| formula | system | theory | remark | P 2p core-electron binding energy shift (ΔCEBE) relative to the pristine lattice [eV] |
|---|---|---|---|---|
| zinc-blende indium phosphide | silicon-vacancy pair (Si_{In}–Vac_{In}), charge -2, atom: P with 1 Si at 2.23 Å and 2 In at 2.58 Å, 2.2 Å from the defect | HSE06 ΔSCF on r2SCAN geometries | such values missed their lab check, which had only other elements; one k-point can split like atoms by about 0.3 eV | -0.62 |